DFT results

| formula | space group | method | result |
|---|---|---|---|
| CuSnF5 | C2/c | hybrid DFT (HSE06) | computed minimum vertical gap between the valence and conduction bands 0.95 eV; computed Eg (with SOC) 0.90 eV; computed smallest direct gap including spin–orbit coupling (SOC) 0.94 eV |
| PuP2O7 | Pa-3 | DFT (r2SCAN) | computed minimum vertical gap between the valence and conduction bands 1.37 eV; computed Eg (with SOC) 1.33 eV |